DFT results

Calculations on the reaction O-HfBr3* + H → O-HfBr2* + HBr (ligand's removal by a hydrogen atom; following O-H* + HfBr4 → O-HfBr3* + HBr; the grafted Hf is bonded to one O and one OH of the surface) on α-cristobalite SiO2(101) with 4.9 single silanols per nm² (1.63 nm² cell) with ωB97M-V//r2SCAN+rVV10 (remark: not checked against measurements; a lower path may exist) yield an activation barrier (from the adsorbed state) of 0.66 eV, a transition-state energy (relative to the separated reactants) of 0.68 eV, a reverse barrier (from the adsorbed products) of 0.34 eV and an overall barrier (largest rise from any state to a later one, desorption included) of 0.68 eV.
Calculations on the reaction C2H2(g) → C2H2* (addition to dangling bonds; one C atom bonds to each site) at the two atoms of the upper terrace's last dimer (bare Si and bare Si) on otherwise H-passivated Si(001)-2×1 surface with rebonded SB steps (periodic surface cell, 4.73 nm²) with rev-vdW-DF2//r2SCAN+rVV10 (remark: r2SCAN+rVV10 missed its lab check on barriers; its electronic state is in doubt) yield an activation barrier (from the adsorbed state) of -0.13 eV, a transition-state energy (relative to the separated reactants) of -0.64 eV, a reverse barrier of 2.24 eV and an overall barrier (largest rise from any state to a later one) of 0.00 eV.